crystal  symmetry  case  functional  remark  result
a-HfO2 on a-In2O3  -  O atom (bonded to 3 In at 2.04 to 2.30 Å; 3.7 Å from the defect's centre; 4.1 Å into the amorphous In2O3 from the interface) at an O vacancy with 2 N in place of 2 O beside it (charge +3; spin moment 1 μB; 1.0 Å into the amorphous In2O3 from the interface) in a stack  HSE06 ΔSCF  atoms' shifts narrowly missed their lab check; one small model of the interface; the mean of any spin-split line; includes a wider rearrangement of the stack; an unsure alignment; atoms move off their sites; the defect has rebonded away from its first site  O 1s BE shift (reference: mean peak position inside the amorphous In2O3, defect absent) 0.24 eV
amorphous In-Ga-Zn oxide (In:Ga:Zn = 3:1:1)  -  O atom (neighbours Zn at 1.85 Å (which has 4 O), Zn at 1.95 Å (4 O), In at 2.15 Å (5 O); 2.55 Å from the defect) at interstitial H (charge -1; as H on metal; nearest metals Zn at 1.6 Å, In at 1.9 Å, In at 2.3 Å, Zn at 3.0 Å and Zn at 3.5 Å)  r²SCAN ΔSCF  not checked against measurements; a learned potential made the glass; usually not the lowest form at this charge; without the cell's charged background, about 0.2 eV higher per unit of positive charge  O 1s XPS binding energy shift vs. the mean over O atoms in the defect-free film -1.12 eV
HfO2 on Si(110) with an interfacial SiO2 layer  -  O atom (bonded to 3 Hf at 1.97 to 2.66 Å; 2.8 Å from the defect's centre; 2.5 Å into the amorphous HfO2 from the SiO2/HfO2 interface nearest the channel's upper face) at an O vacancy (charge 0; 2.9 Å into the amorphous HfO2 from the SiO2/HfO2 interface nearest the channel's upper face) in a stack  PBEsol ΔSCF on HSE06 geometries  atoms' shifts narrowly missed their lab check; one small model of the interface; not converged with the cell's size  O 1s CLS vs. the same atom with the defect absent -0.01 eV; initial-state part of the defect-induced O 1s BE shift (same atom, with vs. without the defect) 0.13 eV
a-HfO2 on a-InGa3Zn2O8  -  O atom (bonded to 1 H at 0.97 Å and 2 Ga at 1.83 to 1.99 Å; bonded to the added H; 3.1 Å into the amorphous InGa3Zn2O8 from the interface) at Sn on Ga's site with added H (charge +2; 2.3 Å into the amorphous InGa3Zn2O8 from the interface) in a stack  HSE06 ΔSCF  atoms' shifts narrowly missed their lab check; one small model of the interface; includes a wider rearrangement of the stack; atoms move off their sites  O 1s BE shift (reference: mean peak position inside the amorphous InGa3Zn2O8, defect absent) 1.40 eV
clean (0001) surface of ruthenium  -  O atom (bonded to C and Ru; O-C 1.25 Å, O-Ru 2.11 Å) of intact adsorbed Ru(acac)3, at a coverage of 0.63/nm²  r²SCAN ΔSCF on r²SCAN+rVV10 geometries  not checked against measurements; partly dissociated, with a bond stretched by over 18%  work-function-corrected O 1s binding energy shift vs. O with 2 bonded H neighbours in H2O vapour (Φ of the adsorbate-free surface added) -3.90 eV; initial-state O 1s binding energy shift (vs. O bound to 2 H in gaseous H2O, work function of the adsorbate-free surface added) 1.02 eV; final-state (FS) term of the O 1s CLS (ref. O bound to 2 H in H2O gas, adsorbate-free surface WF added) -4.92 eV
SiO2 film on (11-20)-oriented 4H-SiC  -  O atom (bonded to 3 Si at 1.71 to 1.87 Å; 2.3 Å from the defect's centre; 0.5 Å into the 4H-SiC from the interface) at a Si vacancy (charge +1; spin moment 1 μB; 2.2 Å into the 4H-SiC from the interface) in a stack  HSE06 ΔSCF  atoms' shifts narrowly missed their lab check; one small model of the interface; the mean of any spin-split line; includes a wider rearrangement of the stack; atoms move off their sites  O 1s CLS vs. the same atom with the defect absent 2.05 eV
a-Ga-Zn-O (cation ratio Ga:Zn = 2:1)  -  O atom (neighbours Ga at 1.84 Å (which has 4 O), Ga at 1.89 Å (3 O), Zn at 2.05 Å (4 O); 2.44 Å from the defect) at an O vacancy (charge 0; the missing O was bonded to 2 Ga and 1 Zn; nearest metals Ga at 1.4 Å, Ga at 1.7 Å, Zn at 2.1 Å, Ga at 3.5 Å and Ga at 3.8 Å)  HSE06 ΔSCF on r²SCAN geometries  not checked against measurements; a learned potential made the glass  O 1s XPS binding energy shift vs. the mean over O atoms in the defect-free film -0.31 eV
bare monoclinic ZrO2(001)  -  O atom (in C2H5O; bonded to C, and to Zr of the surface; accepting an H bond from O) of reacted EtOH (split into C2H5O (on Zr) and H (on O)), coverage 0.93 per nm²  HSE06 ΔSCF on r²SCAN+rVV10 geometries  not checked against measurements; the surface is metastable, as it has a lower form; other products may be lower  O 1s CLS vs. O bonded to H and C in gas-phase ethanol -2.22 eV
a-InGaZnO (In:Ga:Zn = 1:3:2)  -  random atom, defect-free  HSE06 ΔSCF on r²SCAN geometries  not checked against measurements; a learned potential made the glass  mean O 1s core-level binding-energy shift over 64 sites (relative to the O mean in the defect-free film) 0.00 eV; O 1s chemical shift with respect to the average O 1s binding energy in the defect-free film, lowest of 64 sites -0.88 eV; ΔBE(O 1s) relative to the O mean in the defect-free film (max of 64 sites) 0.97 eV; O 1s ΔBE spread (1σ over 64 sites) 0.41 eV; ΔBE(O 1s) vs. the defect-free film's O mean, avg. of the 17 sites bonded to 2 Ga + 1 Zn 0.19 eV; mean O 1s binding energy of the 7 sites bound to 3 Ga minus that of all O atoms in the defect-free film 0.45 eV
hydroxylated bixbyite In2O3(111), with 3.4 bridging OH per nm²  -  O atom (in C5HF6O2; bonded to C, and to In of the surface; accepting an H bond from O; one of 2 alike) of reacted hexafluoroacetylacetone (enol) (split into C5HF6O2 (on In) and H (on O)), coverage 0.56 per nm²  r²SCAN ΔSCF on r²SCAN+rVV10 geometries  not checked against measurements; other products may be lower  O 1s chemical shift relative to O bonded to C in gas-phase Hhfac -2.49 eV; initial-state part of the O 1s shift (relative to O bonded to C in gaseous Hhfac) -1.11 eV; core-hole screening contribution to the O 1s shift relative to O bonded to C in gaseous 1,1,1,5,5,5-hexafluoropentane-2,4-dione -1.38 eV
hydroxylated hexagonal La2O3(0001), with 10.0 OH per nm²  -  surface O atom (bonded to 4 La; 3.4 Å below the adsorbate-free surface's top heavy atom) beside reacted ClF3 (split into ClF2 (on La) and F (on La)), coverage 0.83 per nm²  PBEsol ΔSCF on r²SCAN+rVV10 geometries  its lab check passed, but had no case like this; one of several forms of this termination; the surface is metastable, as it has a lower form; the substrate's O line converged slowly; other products may be lower; a little less sure, as it converged slowly  ΔEB(O 1s) relative to the substrate line -0.30 eV
SiO2 on Si(001) under 1.5% in-plane biaxial tension  -  O atom (bonded to 2 Si at 1.63 to 1.70 Å with an angle of 148°; 2.2 Å from the defect's centre; 1.8 Å into the Si from the interface) at a Si vacancy (charge 0; 2.1 Å into the Si from the interface) in a stack  PBEsol ΔSCF on HSE06 geometries  atoms' shifts narrowly missed their lab check; one small model of the interface; atoms move off their sites; includes this model's interface dipole  O 1s BE shift (reference: mean peak position inside the amorphous SiO2, defect absent) -1.84 eV; initial-state term of the O 1s XPS chemical shift, measured from the mean peak position within the amorphous SiO2 layer of the model without the defect -0.20 eV; final-state shift ΔEFS(O 1s) vs. the mean line inside a-SiO2 without the defect -1.64 eV
amorphous InGaZnO4 of low density (4.75 g/cm³)  -  O atom (of those within 4 Å) whose 1s level changes most at an O vacancy (charge +2)  HSE06 ΔSCF on r²SCAN geometries  not checked against measurements; a learned potential made the glass; without the cell's charged background, about 0.2 eV higher per unit of positive charge; some sites aren't minima in HSE06; some sites include a lasting rearrangement of the glass  mean O 1s core-level binding-energy shift over 36 sites (relative to the O mean in the defect-free film) 0.55 eV; O 1s chemical shift with respect to the average O 1s binding energy in the defect-free film, lowest of 36 sites -0.28 eV; ΔBE(O 1s) relative to the O mean in the defect-free film (max of 36 sites) 1.23 eV; ΔBE(O 1s) vs. the defect-free film's O mean, avg. of the 5 sites bonded to 2 In + 1 Ga 0.30 eV
a-Ga-Zn-O (cation ratio Ga:Zn = 1:1)  -  O atom (neighbours Ga at 1.84 Å (which has 3 O), Ga at 1.87 Å (4 O), Zn at 2.09 Å (4 O); 2.07 Å from the defect) at an O vacancy holding one H (charge +1; as H on metal; the missing O was bonded to 2 Ga and 1 Zn; nearest metals Ga at 1.5 Å, Ga at 2.1 Å, Zn at 2.3 Å, Ga at 3.3 Å and Ga at 3.4 Å)  r²SCAN ΔSCF  not checked against measurements; a learned potential made the glass; without the cell's charged background, about 0.2 eV higher per unit of positive charge  O 1s XPS binding energy shift vs. the mean over O atoms in the defect-free film 0.07 eV
am-SiO2 with a surface F concentration of 4.1 at./nm²  -  O atom (bonded to C and Si; one of 3 alike) of intact adsorbed (3-aminopropyl)triethoxysilane, at a coverage of 0.69/nm²  HSE06 ΔSCF on r²SCAN+rVV10 geometries  not checked against measurements; one small patch, and a learned potential made the glass; the surface is metastable, as it has a lower form  core-level O 1s binding-energy shift (relative to O bonded to C and Si in gaseous APTES) 0.70 eV
fluorinated (001) surface of monoclinic HfO2 with a bridging F coverage of 7.6 nm⁻²  -  O atom (in C6H15O3Si; bonded to C and Si; one of 2 alike) of reacted Si(OEt)4 (split into C6H15O3Si (on Hf and O) and C2H5O (on Hf)), at a coverage of 0.95/nm²  HSE06 ΔSCF on r²SCAN+rVV10 geometries  not checked against measurements; one of several forms of this termination; the surface is metastable, as it has a lower form; other products may be lower  ΔEB(O 1s) relative to O bound to C and Si in gaseous Si(OC₂H₅)₄ 0.40 eV
a-InGaZnO (In:Ga:Zn = 1:1:4)  -  O atom (neighbours Ga at 1.88 Å (which has 4 O), Zn at 2.00 Å (4 O), In at 2.21 Å (6 O), Zn at 2.35 Å (4 O)), undefected host, quenched structure no. 6  LAK ΔSCF on r²SCAN geometries  not checked against measurements; a learned potential made the glass  O 1s XPS binding energy shift vs. the mean over O atoms in the defect-free film 0.37 eV
a-In-Ga-O (cation ratio In:Ga = 1:2)  -  O atom (neighbours Ga at 1.83 Å (which has 4 O), Ga at 1.85 Å (4 O), In at 2.09 Å (6 O); 3.5 Å from the defect) at an O vacancy (charge +2; the missing O was bonded to 1 In and 2 Ga; nearest metals In at 2.4 Å, Ga at 2.5 Å, Ga at 2.6 Å, Ga at 2.8 Å and Ga at 3.2 Å)  LAK ΔSCF on r²SCAN geometries  not checked against measurements; a learned potential made the glass; includes a lasting rearrangement of the glass; without the cell's charged background, about 0.2 eV higher per unit of positive charge  O 1s XPS binding energy shift vs. the mean over O atoms in the defect-free film 0.06 eV
a-HfO2 on a-SiO2  -  O atom (bonded to 3 Hf at 2.00 to 2.29 Å; 2.4 Å from the defect's centre; 1.7 Å into the amorphous HfO2 from the interface) at interstitial H (charge -1; 0.4 Å into the amorphous SiO2 from the interface) in a stack  r²SCAN ΔSCF on HSE06 geometries  atoms' shifts narrowly missed their lab check; one small model of the interface; includes a wider rearrangement of the stack; not converged with the cell's size  O 1s BE shift (reference: mean peak position inside the amorphous HfO2, defect absent) -0.78 eV
cubic Y2O3  No. 206  complex formed by a Si dopant on an Y site and a Zr dopant on an Y site, charge 0, on the Y site with 6 O at 2.25 to 2.33 Å, atom: O with 1 Zr at 2.06 Å and 2 Y at 2.18 to 2.20 Å, 2.1 Å from the defect  r²SCAN ΔSCF  such values missed their lab check  O 1s binding energy shift with respect to the pristine bulk -0.34 eV; initial-state term of ΔEB(O 1s) (defective minus perfect crystal) -0.30 eV; final-state term of the O 1s CLS (referenced to the defect-free bulk) -0.04 eV
HfO2 on Si(001)  -  O atom (bonded to 1 Si at 1.64 Å and 1 Hf at 2.07 Å with an angle of 136°; 4.1 Å from the defect's centre; 0.9 Å into the amorphous HfO2 from the interface) at a Si dangling bond (backed by two Si and one O) with added OH (charge 0; 0.4 Å into the amorphous HfO2 from the interface) in a stack  PBEsol ΔSCF on HSE06 geometries  atoms' shifts narrowly missed their lab check; one small model of the interface  O 1s CLS vs. the same atom with the defect absent -0.36 eV; initial-state part of the defect-induced O 1s BE shift (same atom, with vs. without the defect) -0.36 eV; final-state relaxation contribution to the O 1s BE shift vs. the same atom with no defect 0.00 eV
structural model 2 of GeO2 on (001)-oriented Ge  -  O atom (bonded to 2 Ge at 1.73 to 1.78 Å with an angle of 125°; 3.7 Å from the defect's centre; 1.7 Å into the amorphous GeO2 from the interface) at a Ge dangling bond (backed by three Ge) (charge -1; 0.3 Å into the amorphous GeO2 from the interface) in a stack  PBEsol ΔSCF on HSE06 geometries  atoms' shifts narrowly missed their lab check; one small model of the interface  O 1s CLS vs. the same atom with the defect absent -0.50 eV; initial-state part of the defect-induced O 1s BE shift (same atom, with vs. without the defect) -0.50 eV; final-state relaxation contribution to the O 1s BE shift vs. the same atom with no defect 0.00 eV
a-InGaZnO (In:Ga:Zn = 1:3:6)  -  O atom (of those within 4 Å) whose 1s level changes most at an O vacancy holding one H (charge +1)  r²SCAN ΔSCF  not checked against measurements; a learned potential made the glass; without the cell's charged background, about 0.2 eV higher per unit of positive charge; some sites include a lasting rearrangement of the glass  mean O 1s core-level binding-energy shift over 24 sites (relative to the O mean in the defect-free film) 0.23 eV; O 1s chemical shift with respect to the average O 1s binding energy in the defect-free film, lowest of 24 sites -0.54 eV; ΔBE(O 1s) relative to the O mean in the defect-free film (max of 24 sites) 0.93 eV; ΔBE(O 1s) vs. the defect-free film's O mean, avg. of the 4 sites bonded to 2 Ga + 1 Zn 0.41 eV; ΔBE(O 1s) vs. the defect-free film's O mean, avg. of the 5 sites bonded to 1 Ga + 2 Zn 0.01 eV; ΔBE(O 1s) vs. the defect-free film's O mean, avg. of the 8 sites bonded to 1 Ga + 3 Zn 0.34 eV
amorphous La2O3 on amorphous HfO2  -  O atom (bonded to 3 La at 2.26 to 2.56 Å; 2.4 Å from the defect's centre; 5.3 Å into the amorphous La2O3 from the interface) at an O vacancy (charge +1; spin moment 1 μB; 3.5 Å into the amorphous La2O3 from the interface) in a stack  HSE06 ΔSCF  atoms' shifts narrowly missed their lab check; one small model of the interface; the mean of any spin-split line  O 1s CLS vs. the same atom with the defect absent 0.09 eV
beta-Ga2O3  No. 12  complex formed by a Li dopant on a Ga site and an O vacancy, charge 0, on the O site with 3 Ga at 1.84 to 1.94 Å and the Ga site with 4 O at 1.84 to 1.87 Å, atom: O with 2 Ga at 1.78 to 1.85 Å and 1 Li at 1.79 Å, 1.8 Å from the defect  HSE06 ΔSCF on r²SCAN geometries  such values missed their lab check  ΔEB(O 1s) relative to the same site in the perfect lattice -1.33 eV; O 1s BE shift referenced to the mean over O sites in the pristine host -1.20 eV
a-Al2O3 on a-InGaZnO4  -  O atom (bonded to 1 Al at 1.79 Å, 1 Ga at 1.90 Å and 1 Zn at 1.97 Å; 4.3 Å from the defect's centre; 1.8 Å into the amorphous InGaZnO4 from the interface) at an O vacancy with added 2 Cl (charge 0; 0.4 Å into the amorphous InGaZnO4 from the interface) in a stack  HSE06 ΔSCF  atoms' shifts narrowly missed their lab check; one small model of the interface; includes a wider rearrangement of the stack  O 1s CLS vs. the same atom with the defect absent 1.03 eV
a-Al2O3 on a-In3GaZn2O8  -  O atom (bonded to 3 Al at 1.77 to 1.97 Å; 2.8 Å from the defect's centre; 2.6 Å into the amorphous Al2O3 from the interface) at an O vacancy (charge 0; 4.2 Å into the amorphous Al2O3 from the interface) in a stack  r²SCAN ΔSCF on HSE06 geometries  atoms' shifts narrowly missed their lab check; one small model of the interface  O 1s BE shift (reference: mean peak position inside the amorphous Al2O3, defect absent) 0.05 eV
a-InGaZnO (In:Ga:Zn = 1:2:1)  -  O atom (neighbours Ga at 1.83 Å (which has 4 O), Ga at 1.90 Å (5 O), Zn at 2.02 Å (3 O); 3.66 Å from the defect) at an O vacancy holding one H (charge -1; as H on metal; the missing O was bonded to 1 In, 1 Ga and 1 Zn; nearest metals Ga at 1.8 Å, Zn at 2.1 Å, In at 2.6 Å, Zn at 3.0 Å and Ga at 3.2 Å)  LAK ΔSCF on r²SCAN geometries  not checked against measurements; a learned potential made the glass; it may ionize in a larger cell; metals trap two of the electrons, and in HSE06 such forms are almost never as stable as charge +1; without the cell's charged background, about 0.2 eV higher per unit of positive charge  O 1s XPS binding energy shift vs. the mean over O atoms in the defect-free film -0.99 eV
HfO2 layer on the (001) surface of germanium  -  O atom (bonded to 2 Hf at 1.94 to 1.98 Å with an angle of 165°; 3.3 Å from the defect's centre; 2.3 Å into the amorphous HfO2 from the interface) at a Ge dangling bond (backed by two Ge and one O) with added F (charge 0; 0.2 Å into the amorphous HfO2 from the interface) in a stack  PBEsol ΔSCF on HSE06 geometries  atoms' shifts narrowly missed their lab check; one small model of the interface  O 1s CLS vs. the same atom with the defect absent -0.20 eV; initial-state part of the defect-induced O 1s BE shift (same atom, with vs. without the defect) -0.30 eV; final-state relaxation contribution to the O 1s BE shift vs. the same atom with no defect 0.10 eV
a-In-Zn-O (cation ratio In:Zn = 2:1)  -  O atom (neighbours Zn at 1.89 Å (which has 4 O), In at 2.12 Å (5 O), Zn at 2.13 Å (5 O), In at 2.32 Å (6 O)), undefected host, quenched structure no. 7  HSE06 ΔSCF on r²SCAN geometries  not checked against measurements; a learned potential made the glass  O 1s XPS binding energy shift vs. the mean over O atoms in the defect-free film 0.33 eV
a-Ga-Zn-O (cation ratio Ga:Zn = 5:1)  -  O atom (neighbours Ga at 1.82 Å (which has 4 O), Ga at 1.90 Å (4 O), Zn at 2.03 Å (4 O)), undefected host, quenched structure no. 4  LAK ΔSCF on r²SCAN geometries  not checked against measurements; a learned potential made the glass  O 1s XPS binding energy shift vs. the mean over O atoms in the defect-free film 0.01 eV
(NH2 + H)/Si(100)-(2×1) (one pair per dimer, all NH2 on one side of the row)  -  O atom (in C5H2F6O2; bonded to C, and to Si of the surface; accepting an H bond from O) of reacted hexafluoroacetylacetone (enol) (inserted into a surface Si-Si bond), at a coverage of 0.85/nm²  HSE06 ΔSCF on r²SCAN+rVV10 geometries  not checked against measurements; other products may be lower  O 1s chemical shift relative to O bonded to C in gas-phase Hhfac -2.53 eV